monoclinic KMo2O2Cl7 (space group C2/c) by r2SCAN+U+rVV10 -> density of states effective mass for electrons 5.8 m₀, conduction-band effective DOS at room temperature 3.5e+20 cm^-3, energy difference from the first conduction band to the next with the same spin 0.00 eV, separation between the spin-up and spin-down conduction band minima 0.25 eV, effective hole mass 11 m₀, hole density-of-states effective mass 7.5 m₀
rhombohedral Sr2AuO2F (space group R-3m) by DFT-r2SCAN -> density of states effective mass for electrons 2.9 m₀, conduction-band effective DOS at room temperature 1.2e+20 cm^-3, energy separation between the two lowest conduction bands 1.92 eV, effective hole mass 11 m₀, hole density-of-states effective mass 19 m₀, valence-band effective DOS at room temperature 2.1e+21 cm^-3
orthorhombic Nb2Pd3S8 (space group Pbam) by DFT-r2SCAN -> density of states effective mass for electrons 2.7 m₀, conduction-band effective DOS at room temperature 1.1e+20 cm^-3, energy separation between the two lowest conduction bands 0.00 eV, effective hole mass 1.3 m₀, hole density-of-states effective mass 2.3 m₀, valence-band effective DOS at room temperature 8.5e+19 cm^-3
tetragonal TlPuSe4 (space group P4/nbm) by r2SCAN+rVV10 -> density of states effective mass for electrons 3.3 m₀, conduction-band effective DOS at room temperature 1.5e+20 cm^-3, energy difference from the first conduction band to the next with the same spin 0.05 eV, effective hole mass 2.1 m₀, hole density-of-states effective mass 3.4 m₀, valence-band effective DOS at room temperature 1.6e+20 cm^-3